HSE06 gives the (0 1 0) monoclinic ordered Sc2S2.5Se0.5 surface (space group #12) (3.7 Å thick layer) a calculated band gap of 2.7 eV.
MS-B86bl gives SrTaNO2 (space group I4cm) a volume of 14 Å³/atom.
HSE06 predicts that a neutral vanadium vacancy in cubic ZrV4Mo (space group #216) (supercell size: 24 atoms) has a density of states within about 0.4 eV of the Fermi level of 0.825 states/eV per atom.
r2SCAN+rVV10 predicts that Mn substituting for Ti in Ti2PtCuAl2 (space group P-6m2) (1 in 16) (remark: doubtful: the cells may be in different spin or electronic states, so their differences needn't come from the stated change) has a substitution energy of -0.1 eV.
AM05 gives cubic NbRuCu4 (space group #216) (remark: doubtful: it includes the strain energy of another functional's geometry) a formation energy of 0.0 eV/atom.
HSE06 gives a (111) surface slab of IrRh3 (ca. 11 Å thick, outermost iridium exchanged for platinum) a density of states within about 0.2 eV of the Fermi level of 0.966 states/eV per atom.
LDA predicts that the (1 0 0) tetragonal Cs2IrClBr5 surface (space group #107) (11.0 Å thick layer) has a net magnetic moment of 0.1 μB/atom.
LDA gives the (1 1 0) tetragonal IrRhNi2Al4 surface (space group #123) (8.3 Å thick layer) (remark: doubtful) a density of states within about 0.2 eV of the Fermi level of 0.457 states/eV per atom.
r2SCAN predicts that NiAs-type AlAs (space group P63/mmc) has a density of states within about 0.4 eV of the Fermi level of 0.184 states/eV per atom.
HSEsol gives Ga substituting for Zn in Ca2Rh3Zn (space group R-3m) (1 in 4) a density of states within about 0.4 eV of the Fermi level of 0.399 states/eV per atom.
r2SCAN gives substitutional platinum on the niobium site in C15 NbCr2 (space group #227) (1 out of 8) a substitution energy of -0.4 eV.
HSE06 predicts that the (101) surface of Mg3Au2In (space group P4/mmm) (9.5 Å film) (remark: doubtful: it includes the strain energy of another functional's geometry) has a surface energy of 0.9 J/m2.
PBEsol gives cubic V3Cu (space group #223) a density of states within about 0.4 eV of the Fermi level of 1.358 states/eV per atom, a spin polarisation near the Fermi level of 4.49 % and a largest spin moment on one atom of 0.181 μB.
vdW-DF2 predicts that Nb substituting for V in Ti2VMo5 (space group I4/mmm) (1 in 4) (remark: doubtful: it includes the strain energy of another functional's geometry) has a substitution energy of -0.1 eV.
MACE-MPA-0 (machine-learned potential) predicts that monoclinic Cd2OS (space group #8) has a formation energy of -0.9 eV/atom.
SevenNet-l3i5 (machine-learned potential) gives a neutral Al-on-Ag antisite (next to 6 Ag, 1 Al and 7 Mg) in Mg5Ag6Al (space group C2/m) (24-atom cell, from the pure elements) a formation energy of 0.5 eV.
MACE-MPA-0 (machine-learned potential) gives the (1 1 0) monoclinic Ti4CN3 surface (space group #13) (7.6 Å thick layer) a surface energy of 2.4 J/m2.
r2SCAN predicts that substitutional oxygen on the nitrogen site in tetragonal Sr2RhAuN (space group #123) (1 out of 6) has a density of states within about 0.4 eV of the Fermi level of 0.375 states/eV per atom.
HSE06 gives substitutional gallium on the silicon site in tetragonal silicon disulfide (space group #122) (1 out of 8) (remark: doubtful) a net spin moment of the cell of 1 μB.
HSE06+D3(BJ) predicts that a two-dimensional structure of monoclinic Ta2W2S7Se (space group #8) (1L nanosheet) has a calculated band gap of 0.5 eV.
HSE06 gives the (0 0 1) tetragonal Ti6C2O surface (space group #136) (13.7 Å thick layer) (remark: doubtful: it includes the strain energy of another functional's geometry) a surface energy of 3.4 J/m2.
r2SCAN predicts that the (0 1 0) monoclinic Ga2NP surface (space group #8) (7.0 Å thick layer) has an ionization energy of 5.2 eV.
HSE12 predicts that HfZrTaSe6 (space group P3m1) has a density of states within about 0.4 eV of the Fermi level of 0.205 states/eV per atom.
LDA gives Cu3Au-type Ni3In a density of states within about 0.4 eV of the Fermi level of 1.267 states/eV per atom, a spin polarisation near the Fermi level of -24.72 % and a largest spin moment on one atom of 0.219 μB.
SOGGA11 predicts that neutral lithium at an interstitial site in orthorhombic TaW2SnS8 (space group #44) (24-atom supercell, referenced to the pure elements) (remark: doubtful: it includes the strain energy of another functional's geometry) has a formation energy of -1.6 eV.
PBEsol gives a (100) surface slab of CaCo4As2 (thickness t ≈ 14 Å (ordered-cell indices)) a lattice constant a of 3.606 Å, a lattice constant b of 7.179 Å, a mean distance to the nearest neighbour of 2.395 Å and a height between the outermost atoms of 14.21 Å.
LDA gives substitutional bismuth on the selenium site (site 3 of 4) in rhombohedral Cd5HgSe6 (space group #146) (1 out of 12) (remark: doubtful: it includes the strain energy of another functional's geometry) a substitution energy of 2.4 eV.
TM predicts that neutral antisite sulfur on the chlorine sublattice (next to 2 Gd) in monoclinic Gd2SCl4 (space group #15) (supercell size: 28 atoms) has a net spin moment of the cell of 57 μB and a largest spin moment on one atom of 6.763 μB.
PBEsol gives a neutral aluminum vacancy in tetragonal InGa2AlP4 (space group #82) (supercell size: 40 atoms) (remark: doubtful: the moment doesn't fit the electron count, so bands are partly filled on this k-mesh) a net spin moment of the cell of 0.524 μB and a largest spin moment on one atom of 0.047 μB.
r2SCAN predicts that a neutral scandium vacancy (14-fold site) in rhombohedral Sc4Cu2GaAl (space group #166) (supercell size: 32 atoms) has a density of states within about 0.4 eV of the Fermi level of 0.645 states/eV per atom.
r2SCAN predicts that orthorhombic Ca2Pd2Si (space group #43) has a lattice constant a of 9.917 Å, a lattice constant b of 15.13 Å and a lattice constant c of 5.598 Å.
PBEsol gives Fe2PtNi2 (space group P4mm) (remark: doubtful) a density of states within about 0.4 eV of the Fermi level of 1.016 states/eV per atom and a spin polarisation near the Fermi level of -38.70 %.